First-principles data

At the r²SCAN+U level, MnGa(PO₄)₂ (P-1) shows a largest local moment of 3.32 Bohr magnetons, a net magnetization of 0.00 T and a lowest energy among non-FM spin configurations, referenced to FM of -1 meV per magnetic atom.

At the DFT (r2SCAN) level, CoPt (Cmcm) shows a largest local moment of 2.21 Bohr magnetons, a net magnetization of 1.10 T, a modulus of the electron spin polarization P(E_F) of 58 % and a lowest energy among non-FM spin configurations, referenced to FM of 54 meV per magnetic atom. In the lab, CoPt (CuAuI type, P4/mmm) shows an ordered moment of 1.6 μB (for Co, atomically ordered). In the lab, CoPt (L1_0, P4/mmm) shows a saturation magnetisation of 1.01 T (298 K).

At the r²SCAN+U level, FeB₇As₈O₃₂ (I-4) (remark: the magnetic order is undecided) shows a largest local moment of 3.80 Bohr magnetons, a net magnetization of 0.10 T and a lowest energy among non-FM spin configurations, referenced to FM of 0.0 meV per magnetic atom.

According to B3LYP, AgAu₁₈Al₁₇S₃₆ (P-3m1) (remark: the magnetic order is undecided) has a largest local moment of 0.39 Bohr magnetons and a net magnetization of 0.02 T.